According to rSCAN, hexagonal YSc [P6̄m2] (uniaxial ε_[0001] = +1.5%, ε⊥ = 0) has a N(E) within ~0.2 eV of EF of 1.857 states/eV per atom and an avg. Fermi velocity vF of 2.597 10⁵ m/s.

At the DFT (r2SCAN) level, hcp Cu shows a N(E) within ~0.2 eV of EF of 0.310 states/eV per atom, an avg. Fermi velocity vF of 10.09 10⁵ m/s, a shear modulus (VRH average) of 53.41 GPa, a Hill-averaged Young's modulus of 144.2 GPa, an elastic stiffness coefficient c11 of 237.2 GPa and an elastic stiffness coefficient c12 of 143.1 GPa. In the lab, Cu (Fm-3m) shows a shear modulus of 46 GPa (298 K, annealed). In the lab, Cu (fcc, Fm-3m) shows a Young's modulus of 125 GPa.

At the RPBE level, VMo2Si6 [Fmmm] (+1.5% biaxial strain in the (100) plane) shows a N(E) within ~0.2 eV of EF of 0.360 states/eV per atom.

At the DFT-PBEsol level, RhIrO4 [Cmmm] (+1.6% uniaxial strain along [001]) shows a N(E) within ~0.2 eV of EF of 0.510 states/eV per atom, a strain energy per atom of 3.940 meV atom⁻¹ and a stress along the uniaxial loading direction (positive for tension) of 7.612 GPa.